Simulation summary

GaVF6 (R-3) (+2.25% equibiaxial strain in (0001)) was studied in DFT-HSE06, where its largest local spin magnetic moment μ_spin equals 1.668 μB.